TaNbAu [#129] by PBEsol → magnetic moment 0.0 μB per atom
K8FeW3O16 [#10] by r²SCAN+U → magnetic moment 0.0 μB per atom
AgCdBeAlS4 [#7] by r²SCAN+rVV10 → magnetic moment 0.0 μB per atom
Mg3Zn15Ge2F40 [Pm] by HSE06 → magnetic moment 0.0 μB per atom
CsSrRu4As4 [P4/mmm] by PBEsol → magnetic moment 0.0 μB per atom
MoIr [Pmma] by r2SCAN → magnetic moment 0.0 μB per atom
AgTaF8 [#65] by r²SCAN+rVV10 → magnetic moment 0.0 μB per atom
BiCdSbO6 [#149] by HSE06 → magnetic moment 0.0 μB per atom